First-principles data

We ran BLYP on a neutral potassium self-interstitial (K$_\text{i}$) in K$_{2}$MgCoH$_{6}$ [P$\bar{3}$] (30-site supercell, all Δμ = 0 relative to the elemental phases) (remark: doubtful: it includes the strain energy of another functional's geometry) and found that its energy of formation is 2.04 eV. We ran LDA on a neutral chlorine vacancy defect (VCl) in LiCl [F$\bar{4}$3m] (54-atom simulation cell, Cl-rich chemical potentials) (remark: doubtful: it includes the strain energy of another functional's geometry) and found that its energy of formation is 5.01 eV. When a neutral oxygen vacancy defect (VO) (next to 2 Ni and 1 Te) in Ag$_{3}$Ni$_{3}$TeO$_{8}$ [C2/m] (30-site supercell, all Δμ = 0 relative to the elemental phases) is calculated with HSE06 (remark: doubtful: it includes the strain energy of another functional's geometry), the energy of formation is 1.96 eV. When a neutral oxygen vacancy defect (VO) (site 2 of 8) in ordered Mg$_{0.625}$Zn$_{0.375}$O [Pm] (32-site supercell, all Δμ = 0 relative to the elemental phases) is calculated with MACE-MPA-0 (machine-learned potential), the energy of formation is 5.65 eV. When a neutral Sb vacancy (site 4 of 4) in Ga3AlSb4 [Pm] (32-atom cell, from the pure elements) is calculated with HSE06 (remark: doubtful: it includes the strain energy of another functional's geometry), the energy of formation is 3.78 eV. When a neutral germanium vacancy defect (VGe) (site 4 of 5) in SnGe$_{5}$ [P6$_{3}$mc] (48-atom simulation cell, Ge-rich chemical potentials) is calculated with PBEsol (remark: doubtful), the energy of formation is 1.10 eV. When a neutral Sn vacancy in Sr2InSn [Fm-3m] (32-atom cell, from the pure elements) is calculated with HSE06 (remark: doubtful: it includes the strain energy of another functional's geometry), the energy of formation is 1.43 eV. We ran SevenNet-l3i5 (machine-learned potential) on neutral titanium on the niobium site (TiNb) in TiNbGaC [P$\bar{6}$m2] (32-site supercell, all Δμ = 0 relative to the elemental phases) and found that its energy of formation is -0.54 eV. When neutral zinc on the germanium site (ZnGe) in CaZnGe [P6$_{3}$/mmc] (24-site supercell, all Δμ = 0 relative to the elemental phases) is calculated with vdW-DF3-opt2 (remark: doubtful: it includes the strain energy of another functional's geometry), the energy of formation is 1.12 eV. We ran MACE-MPA-0 (machine-learned potential) on a neutral Ni vacancy (next to 4 Fe and 8 Ni) in FeCoPtNi5 [P4/mmm] (32-atom cell, from the pure elements) and found that its energy of formation is 1.71 eV. When a neutral copper vacancy defect (VCu) in Y$_{2}$MnCuC [P4/mmm] (30-site supercell, all Δμ = 0 relative to the elemental phases) is calculated with SevenNet-0 (machine-learned potential) (remark: not the ground state), the energy of formation is 0.20 eV. When a neutral indium vacancy defect (VIn) in La$_{2}$ZnIn [P4/mmm] (32-site supercell, all Δμ = 0 relative to the elemental phases) is calculated with vdW-DF (remark: doubtful: it includes the strain energy of another functional's geometry), the energy of formation is 1.35 eV.